Calculated properties

HSE06+D3 run on C8H12N4 [P-1], -1.2% [001] uniaxial strain finished: calculated band gap = 4.81 eV
DFT-r2SCAN run on GaNi3Co4 [I4/mmm], lattice parameters set to Pt4Ni3Ga values finished: calculated band gap = 0.00 eV
DFT-HSE06 run on SnZrSe2Te2 [P-3m1] finished: calculated band gap = 0.00 eV
DFT-HSE06 run on In3Cu12Fe [P4/mmm], lattice parameters set to FePt12In3 values finished: calculated band gap = 0.00 eV